DFT results

With r2SCAN, we obtain for the fcc Rh(111) / melt-quenched Ti2ON (≈ 10 Å) / fcc Rh(111) trilayer (the lowest in energy of 3 small samples, listed from the bottom up, close-packed rows parallel, the two leads aligned) (remark: this method missed its lab check; a learned potential made the glass) a W_sep (rigid) at the weakest rigid cut of 3.46 J/m², a work of separation with relaxation, at the weakest rigid cut of 3.27 J/m², an unrelaxed separation work between the underlying Rh and the Ti2ON of 5.76 J/m² and a rigid W_sep of the interface between Ti2ON and upper Rh of 5.02 J/m².